Calculated properties

## the reaction HCOOH* → HCO* + OH* on Mo(321) precovered with 9.0 CO per nm², 1.11 nm² cell
rev-vdW-DF2 results
remark: this method missed its lab check on clean surfaces' barriers; the layer rearranges into a higher form than its reference, and a lower one may exist; the layer has a lower arrangement that the search missed; the barrier may be too high, as the path starts above the reactants' lowest state; the search may have missed a lower arrangement of the layer
reverse barrier height, Eb,rev, from products at infinite separation on the surface: 1.63 eV

## CdTe (cadmium telluride), interstitial F (F(i)) diffusion, path: the lowest for long-range travel, charge -1
DFT-HSE06 results
remark: not checked against measurements
lowest principal value of the elastic dipole difference, saddle point minus orientation-averaged ground state (positive = expansive): -2.7 eV
middle principal value of the elastic dipole difference between the transition state and the orientational average of the ground state, positive for expansion: -2.0 eV
largest eigenvalue of ΔPij = Pij(saddle) − ⟨Pij(ground state)⟩ averaged over orientations (positive for lattice expansion): 3.1 eV

## initially bare amorphous InGaZnO4, then modified (added HCl: 1.7 per nm²), recoil ejection of Cl from the surface, kick along the outward normal to the Cl atom, which has 1 Cl-Ga bond to the surface and lies 0.61 Å below the highest atom, 1.16 nm² cell at 0 K
DFT-r2SCAN results
remark: not checked against measurements; a learned potential made the glass
neutral Cl removal energy at frozen geometry: 4.35 eV

## 0.25 ML O(hcp)/Ru(0001)-(2×2), C atom (bonded to H and C, and to 2 Ru of the surface; one of 2 alike) of intact adsorbed C2H2, adsorbate coverage of 0.99 per nm²
RPBE ΔSCF on r²SCAN+rVV10 geometries results
C 1s core-level binding energy relative to EF (calibrated against one experimental peak): 283.46 eV

## transition state of the gas-phase protolysis Ru(C2H5)Cp(CO)2 + CH3CH2OH → Ru(CH3CH2O)(C2H5)(CO)2 + CpH, via the spin-singlet route
ωB97X-D3(BJ) results
H···C separation in the nascent bond: 1.25 Å
MBO of the forming H–C bond: 0.64

## InSb (F-43m) with Si on 6.25% of the In sites (9.0×10²⁰ cm⁻³), periodic array of neutral dopants, at the undoped r2SCAN+rVV10 lattice, no spin-orbit coupling
DFT-r2SCAN results
remark: the same calculation in HSE06 missed its lab check; the Fermi level is uncertain; the doped cell's gap is inverted; the sampled k-points may miss some valleys
Fermi energy referenced to the VBM: 1.033 eV
increase in the optical gap ΔEg,opt: 1.001 eV

## HfSi2 (hafnium disilicide) (Cmcm), freestanding 0.82-nm-diameter nanowire oriented along the [001] direction, Hf4Si8 per period, 12 atoms in total
RPBE on rescaled r²SCAN geometries results
remark: not checked against measurements
energy ΔE above the bulk crystalline phase (T = 0 K): 0.897 eV per atom
excess energy per unit nominal surface area at 0 K: 1.80 J/m2

## ZnO(0001) (wurtzite, hydroxylated, 5.6 bridging OH/nm²), surface Zn atom (bonded to 4 O; 1.3 Å below the adsorbate-free surface's top heavy atom; one of 2 alike) beside intact adsorbed H2O2, adsorbate coverage of 0.92 per nm²
HSE06 ΔSCF on r²SCAN+rVV10 geometries results
remark: the slab has an unscreened polarization field; the slab's own field lowers the top's lines by roughly 0.2 eV against the substrate's; its calibration, in a metal, may not carry over; at best metastable, as a reacted form is lower; a bond of the surface opens
Zn 2p3/2 core-level binding energy (CLBE, from the surface's pre-adsorption vacuum level, aligned to one measured peak): 1024.76 eV

## baddeleyite-type hafnia, Ta(Hf)–Si(Hf) center, minimum-energy configuration at every charge state
DFT-r2SCAN results
remark: not checked against measurements
lowest eigenvalue of the elastic dipole tensor in charge state +1, with the Fermi level at the VBM (positive for lattice expansion): -20.6 eV
second-largest principal value of the elastic dipole tensor Pij at q = +1 with the Fermi level at the valence band edge (positive sign for expansion): -3.0 eV
largest elastic dipole eigenvalue at charge +1, Fermi energy at the valence-band maximum (positive if the lattice expands): 0.3 eV

## AlN (aluminum nitride), Si(Al)–Sc(Al) center, charge state 0, total spin 1/2, approximate point group C1
r²SCAN on HSE06 geometries results
total aluminum spin population: 0.35 electrons
total nitrogen spin population: 0.29 electrons
total scandium spin population: 0.34 electrons
total silicon spin population: 0.01 electrons

## amorphous In-Ga oxide (In:Ga = 3:1), In atom (neighbours O at 2.06, 2.13, 2.16 and 2.19 Å; H at 1.87 Å; nearest metal Ga at 3.14 Å; 1.87 Å from the defect) at interstitial H (charge -1; as H on metal; nearest metals In at 1.9 Å, In at 2.0 Å, Ga at 2.7 Å, In at 3.2 Å and In at 3.2 Å)
LAK on r²SCAN geometries results
remark: such values missed their lab check, which had only other elements; a learned potential made the glass; usually not the lowest form at this charge; includes a lasting rearrangement of the glass; the sign means little, as η is near 1
C_Q(¹¹⁵In): 314 MHz
ηQ: 0.98

## layered hexagonal (held flat) ZnO with Cd on 8.33% of the cation sites, clamped to the wurtzite phase's (0001) plane at +2% biaxial strain, one quasi-random Zn44Cd4O48 cell
HSE06 on r²SCAN+rVV10 geometries results
remark: not checked against measurements
E_VBM − E_VBM(wurtzite film), aligned at the anions: 0.11 eV
E_CBM − E_CBM(wurtzite film), aligned at the anions: 0.37 eV

## initially bare hexagonal La2O3(0001), after replacing 3.3 O per nm² by 2 Br each, reaction O(surface) + Br2(g) → 2 Br(surface) + 1/2 O2(g), 1.20 nm² cell
HSE06//r²SCAN+rVV10 results
remark: not checked against measurements; a rebuilt layer, which a real surface needn't reach
average reaction energy from zero to this coverage: -1.52 eV

## (0001) face of β-Si3N4 bearing 6.0 NH2 and 6.0 NH per 100 Å², reaction N-H* + SiMe2Cl2 → N-SiMe2Cl* + HCl (first ligand exchange), A_cell = 1.50 nm²
HSE06-D3(BJ)//r²SCAN+rVV10 results
calculated pre-reaction bandgap of the thin slab with surface states included: 4.14 eV
E_HOMO − E_vac of the slab before the reaction step: -4.87 eV
E_LUMO of the slab vs. vacuum (before the step): -0.73 eV

## silylated a-SiO2 (OSiMe3: 2.1 nm⁻², OH: 2.1 nm⁻²), etch step (*O)3Si(OH) + HF(g) + H2O(g) → (*O)3SiF + H2O(g) + H2O(g) (HF replacing OH, with H2O as the proton's relay), initial coordination shell of the reacting Si: 4 O at 1.60, 1.61, 1.62 and 1.65 Å, scissile bond 1.62 Å, supercell area 1.45 nm²
HSE06-D3(BJ)//r²SCAN+rVV10 with a CCSD(T) cluster correction results
remark: r2SCAN+rVV10 missed its lab check on barriers; one patch of a glass that a learned potential made; one site of one small amorphous model
energy barrier from the adsorbed reactants to the transition state: 0.97 eV
E(TS) − E(separated reactants): -0.02 eV
Ea,rev (from adsorbed products): 1.04 eV
overall energy barrier (largest increase from any state to a subsequent one, including desorption): 1.05 eV

## beta-gallium(III) oxide, Ge(Ga)–Ca(Ga) center, charge +1, spin 1/2, on the Ga site with 4 O at a mean 1.84 Å and the Ga site with 6 O at a mean 2.00 Å, about C1 symmetry, nucleus: Ga with 4 O at 1.81 to 1.91 Å, 1.91 Å from the atom with the most spin
r²SCAN on HSE06 geometries results
⁶⁹Ga quadrupolar coupling constant CQ: 33.1 MHz
spin-up minus spin-down electron count in the atom's Voronoi cell: -0.006 electrons

## amorphous In-Zn-O with In:Zn = 2:1, Zn atom (bonded to 4 O at 1.90 to 2.00 Å), defect-free quenched configuration #3
HSE06 on r²SCAN geometries results
remark: such values missed their lab check; a learned potential made the glass
⁶⁷Zn quadrupolar coupling constant C_Q: 22.2 MHz

## Ta4N3 (I4/mmm), neutral N vacancy, the lowest of the inequivalent N sites, removed N referred to the pure element
PBEsol on rescaled r²SCAN geometries results
remark: not checked against measurements
E_form: 2.02 eV

## SiC (4H polytype, (0001) surface, each top Si singly H-terminated), etch step (*C)3Si• + COF2(g) → (*C)3SiF + COF(g) (the dangling bond taking F from COF2), A_cell = 0.98 nm²
transition-state theory on rev-vdW-DF2//r²SCAN+rVV10 results
remark: r2SCAN+rVV10 missed its lab check on barriers; on the hexagonally stacked one of this polytype's two terraces; semilocal DFT tends to lower or remove radicals' barriers
log base 10 of the number of barrier crossings per second per open site from the gas at 25 °C and 1 Torr: -6.6
log base 10 of the number of barrier crossings per second per open site from the gas at 250 °C and 1 Torr: -2.5
log base 10 of the number of barrier crossings per second per open site from the gas at 600 °C and 1 Torr: 0.0
log10 of the rate constant in s⁻¹ for passage from the adsorbed state through the TS at 25 °C: 1.8
log10 of the rate constant in s⁻¹ for passage from the adsorbed state through the TS at 250 °C: 6.5

## SnO2 (stannic oxide) (P42/mnm), rutile structure, uniaxial tensile stress along [001]
DFT-r2SCAN results
true stress σ at a tensile strain of 15%: 30.5 GPa
true stress σ at a tensile strain of 17.5%: 32.6 GPa
true stress σ at a tensile strain of 20%: 34.2 GPa

## oxygen vacancy (V_O) in the vicinity of the β-Ga2O3(-201)/amorphous SiO2 interface, within a-SiO2, 5.8 Å beyond interface 2, first shell of 2 Si
DFT-HSE06 results
remark: one site in one model; shallow levels aren't counted
favoured charge state q at EF = E_VBM of β-Ga2O3: 2 e
stable charge with the Fermi level at the CBM of β-Ga2O3: 0.00 e

## HF-induced Hf–O bond scission in Hf(OH)3-OSi(OH)3 (a cluster representing hafnium silicate) in water, microsolvated by 3 extra waters, 1 mol/L etchant, metal binds the entering ligand first
PBE0-D3(BJ)/SMD//B3LYP-D4 results
remark: this method missed its lab check; the change with temperature is unreliable; the metal has fewer neighbors than in many solids, so may react far more easily than its film; the metal may hold too few waters; ωB97M-V's barriers on metals are below measured ones; forms with a further bridge, which can be much lower, were left out
decadic logarithm of the Eyring–Polanyi rate per bond in s⁻¹ at 80 °C with etchant at 1 mol dm⁻³: 3.8

## HCOOH(a) → COOH(a) + H(a) on Rh(111) precovered with 1.3 hexafluoroacetylacetonato ligands/nm², 1.57 nm² cell, hfac: hexafluoroacetylacetonate
rev-vdW-DF2 results
remark: this method missed its lab check on clean surfaces' barriers; the clean surface's value is doubtful; the clean surface's cell may differ in width
ETS(covered) − ETS(clean), both relative to the gas phase: -0.14 eV

## amorphous In-Zn-O with In:Zn = 1:2, Zn atom (bonded to 4 O at 1.92 to 2.00 Å) (the lower in coupling of 2 such), defect-free quenched configuration #3
DFT-r2SCAN results
remark: such values missed their lab check; a learned potential made the glass
⁶⁷Zn quadrupolar coupling constant C_Q: -19.7 MHz
ηQ: 0.26

## near-interface Ga dangling bond with three As back-bonds at Al2O3/In0.5Ga0.5As(110), 1.2 Å into the In0.5Ga0.5As from interface 1, the upper (110) face of In0.5Ga0.5As against Al2O3, total charge 0, reaction: Ga-H → bare Ga + H in a nearby bond
DFT-r2SCAN results
remark: one path at one site in one model; the bonds that change differ from those named; an end point may not be fully relaxed; the path dips below its end; not checked against measurements
reverse barrier: 0.32 eV
total-energy change from initial to final state: 1.11 eV

## 2H-molybdenum disulphide (P63/mmc), H(i)–F(S) center, 2H polytype, at the measured lattice, charge -1, Cs symmetry, local vibrational mode: the 3rd highest of 4
DFT-r2SCAN results
harmonic frequency shift on replacing the defect's hydrogen with deuterium: -245.6 cm⁻¹
harmonic H/D frequency ratio with the defect's H replaced by D: 1.392

## the reaction cyclo[CH2CH2CH2CH2CHCH]* → cyclo[CH2CH2CH2CHCHCH]* + H* on Si-terminated hexagonal MoSi2(10-11)
r²SCAN+rVV10//rev-vdW-DF2 results
remark: the same calculation in rev-vdW-DF2 missed its lab check
transition-state energy relative to the adsorbed reactant: 1.59 eV
transition-state energy referenced to the vapor-phase reactant: -0.03 eV

## Ir(cyclo-CCH2CH2CHCHCH2CH2CH)* → Ir* + cyclo-CCH2CH2CHCHCH2CH2CH* on Ir(100)
optB88-vdW//rev-vdW-DF2 results
remark: this method puts whole depositions too far uphill
reaction energy E_rxn, non-interacting separate adsorbates: 0.44 eV

## aqueous cleavage of the Si-O bond of Si(OH)3-OSO2OH (a cluster model of SiO2 in sulfuric acid) by H3PO4 with H3O⁺, with 3 extra water molecules treated explicitly, 1 mol L⁻¹ preassembled etchant, via an associative pathway
ωB97M-V/SMD//B3LYP-D4 results
remark: this method missed its lab check
Gibbs free energy of the product complex relative to the separated reactants at 25 °C: -7.6 kJ/mol

## C (Fd-3m), Be on C's site next to Si on C's site, charge -1, spin 1/2, about C3v symmetry, nucleus: C with 3 C at 1.52 Å and 1 Si at 1.75 Å, 1.75 Å from the atom with the most spin, mean of 3 alike
DFT-HSE06 results
A_iso(¹³C): 9.60 MHz
¹³C anisotropic hyperfine parameter b (A∥ = a + 2b): 2.24 MHz
spin-up minus spin-down electron count in the atom's Voronoi cell: 0.017 electrons
s-orbital spin population in the atom's PAW sphere: 0.001 electrons
integrated p spin density inside the atomic PAW sphere: 0.007 electrons

## splitting of adsorbed SiI2OCH3 into adsorbed SiIOCH3 and one iodine adatom on the silicon-terminated (210) face of HfSi (axis lengths b < c < a)
harmonic transition-state theory on RPBE//rev-vdW-DF2 results
decadic logarithm of the forward rate coefficient in s⁻¹ at 200 °C: 13.0
decadic logarithm of the forward rate coefficient in s⁻¹ at 300 °C: 13.1
decadic logarithm of the forward rate coefficient in s⁻¹ at 400 °C: 13.1
log10 of the reverse rate coefficient in s⁻¹ per surface site at 300 °C, for unit coverages of the reacting species: 11.1

## ZrS2 (zirconium(IV) sulfide) (P-3m1), 1T, shear along [-1100] on (0001), with the other stress components fully relaxed
r²SCAN+rVV10 results
remark: the indices depend on the axes' setting, which may be turned 180° about c from the usual one
d_min(Zr–S) at peak stress (neighbor pairs of the unstrained lattice): 2.56 Å
maximum Zr–S bond length at peak stress (bonds as defined in the unstrained crystal): 2.57 Å